We ran PBE on a sheet of SnCuO2 (-1.6% uniaxial strain along a shortest lattice vector) (remark: doubtful) and found that its electronic density of states near the Fermi level (within about 0.2 eV) is 0.233 states/eV per atom.